DFT results

Q: What does r2SCAN give for Cd substituting for Au (site 1 of 3) in Ni3Au5 (Cmmm) (1 in 20)?
A: The density of states within about 0.4 eV of the Fermi level is 0.909 states/eV per atom, the spin polarisation near the Fermi level is -57.51 %, the net spin moment of the cell is 5.402 μB and the largest spin moment on one atom is 0.768 μB.